r²SCAN+SOC predicts that a neutral copper-on-zinc antisite defect (Cu_{Zn}) (site 3 of 3) in tetragonal Zn4Cu3La2Mg (space group P-4m2) (30-atom cell, from the pure elements) (remark: doubtful: it includes the strain energy of another functional's geometry) has a defect formation enthalpy ΔH_f of 0.26 eV.

HISS gives tetragonal SnCd3Se4(100) surface (space group I-42m) (6.2 Å film) an IP of 6.67 eV.

PBEsol predicts that trigonal WSiGe (space group P3_212) has a G_Hill of 130.3 GPa, a Young's modulus (Voigt–Reuss–Hill average) of 324.6 GPa, an ω_max(Γ) of the simulation cell of 361.2 cm^-1, an energy relative to the composition-weighted average of WSi2 and WGe2 in their P6222 forms of 30.70 meV per atom, a Hill-averaged Poisson ratio of 0.246 and an aggregate compressional wave velocity V_P of 5.891 km s⁻¹.

HISS gives monoclinic Cu2SiTe3(010) surface (space group Cc) (6.2 Å film) a computed band gap of 0.00 eV.

HISS predicts that a (0001) film of CrPd3Cu3 (about 11 Å thick (on the ordered crystal's own axes), with V for the outermost Cr) has a computed band gap of 0.00 eV.

r²SCAN gives hexagonal AlZn3Ag3 (space group P6_3/m) a ΔE_f of -0.04 eV/atom.

optB88-vdW predicts that tin incorporated on the antimony sublattice (Sn_{Sb}) in orthorhombic ordered In0.75Ga0.25As0.5Sb0.5 (space group Pmm2) (1 in 8) (remark: doubtful: it includes the strain energy of another functional's geometry) has an energy of substitution of 0.73 eV.

HSE06 predicts that a (010) film of Mg2BN2Br (about 10 Å thick, with Ga for the outermost B) has a computed lowest direct band-gap energy E_dir of 3.024 eV.

PET-MAD-S 1.6 (machine-learned potential) gives TiPdZn2 (space group F-43m) a G_Hill of 39.19 GPa, a Young's modulus (Voigt–Reuss–Hill average) of 107.0 GPa, a single-crystal elastic constant C11 of 152.1 GPa, a single-crystal elastic constant C12 of 122.9 GPa, a single-crystal elastic constant C44 of 73.99 GPa and a Hill-averaged Poisson ratio of 0.365.

r²SCAN+SOC predicts that a neutral Sn-on-Zr antisite (4-fold site) in Zr6AuSn2 (space group P31m) (27-atom cell) has a density of states within about 0.4 eV of the Fermi energy of 0.781 states/eV per atom.

r²SCAN predicts that gallium incorporated on the titanium sublattice (Ga_{Ti}) in alpha-AuTi (1 in 16) has a unit-cell parameter a of 3.317 angstrom, a unit-cell edge length c of 6.104 angstrom, a doped-site bond distance d_avg, averaged over the 14 nearest neighbours of 2.977 angstrom and a relative change in volume per atom of -0.215 %.

r²SCAN gives the (100) surface of Ru2CuAl3 (space group P4/nmm) (8.5 Å film) a density of states within about 0.2 eV of the Fermi energy of 0.461 states/eV per atom.

r²SCAN+rVV10 gives tin incorporated on the nickel sublattice (Sn_{Ni}) in trirutile-type Ta2NiO6 (1 in 4) an energy of substitution of 1.52 eV.

PBEsol predicts that hexagonal TiSiO4(10-10) surface (space group P6_3mc) (4.8 Å film) has an electron affinity χ of 5.30 eV.

PBEsol gives the (010) surface of Ga2PAs (space group P21/m) (5.9 Å film) an electron affinity χ of 4.76 eV.

r²SCAN gives monoclinic TlCsTeSe2(010) surface (space group C2/m) (5.4 Å film) an IP of 4.06 eV.

In the lab, Rb2NbCl6 (Fm-3m) shows a = 10.046 Å (K2PtCl6 type). r²SCAN predicts that Rb2NbCl6 (space group Fm-3m) has a unit-cell parameter a of 10.07 angstrom, a calculated density of 3.100 g/cm3, a mean distance to the closest neighbouring atom of 2.672 angstrom and a shortest interatomic contact of 2.417 angstrom.

PBEsol predicts that a (10-10) film of Sc3IrGa2Al3 (about 12 Å thick (on the ordered crystal's own axes), with Si for the outermost Ga) has a WF of 3.38 eV.

r²SCAN predicts that a neutral Ca interstitial in SrCa2Zn2Si2 (space group R-3m) (28-atom cell, from the pure elements) has a defect formation enthalpy ΔH_f of 1.90 eV.

TASK gives FeCo4 (space group I4/m) a density of states within about 0.2 eV of the Fermi energy of 0.732 states/eV per atom, a DOS spin polarization near E_F of -68.12 % and a maximum site-projected spin moment of 3.051 μ_B.

PBEsol predicts that mercury incorporated on the indium sublattice (Hg_{In}) in monoclinic In2S2Se (space group C2/c) (1 in 12) has a density of states within about 0.4 eV of the Fermi energy of 0.501 states/eV per atom.

HSE06 predicts that monoclinic ZnCd2PbSe4(010) surface (space group Cm) (4.2 Å film) has a mean distance to the closest neighbouring atom of 2.511 angstrom, a vertical distance between the film's topmost and bottommost nuclei of 3.372 angstrom and a shortest interatomic contact of 2.372 angstrom.

vdW-DF3-opt1 predicts that tetragonal GaNiV(110) surface (space group I4mm) (11.3 Å film) (remark: doubtful: it includes the strain energy of another functional's geometry) has a surface energy of 2.06 J/m^2.

HSEsol gives orthorhombic GaIr2YCa(100) surface (space group Imm2) (10.1 Å film) a density of states within about 0.2 eV of the Fermi energy of 0.357 states/eV per atom.